[r2SCAN] Na₂Ag₂PuSe₄ (space group C2/m): m*_h,b = 0.46 m₀, hole effective mass at 2° from the c axis = 5.7 m₀, hole effective mass m_h* at 2° from the (100) normal = 18 m₀